Computed values

indium gallium zinc oxide [P2/m], Zn monovacancy paired with a substitutional W impurity at the In site, Ga and Zn ordered in rows, charge +1, on the In site with 6 O at 2.17 to 2.23 Å, atom: W with 7 O at 1.82 to 2.39 Å, part of the defect by r2SCAN ΔSCF (remark: such values missed their lab check, which had only other elements) → initial-state term of ΔE_B(W 4f) (reference: W on the Ga site, defect charge +3) -0.65 eV
2H-tungsten(IV) selenide [P63/mmc], H in an interstitial position paired with a Se monovacancy, 2H polytype, at the measured lattice, charge +1, atom: W with 1 H at 2.05 Å and 5 Se at 2.51 to 2.53 Å, 2.0 Å from the defect by r2SCAN ΔSCF (remark: such values missed their lab check, which had only other elements) → initial-state term of ΔE_B(W 4f) (defective minus perfect crystal) 0.63 eV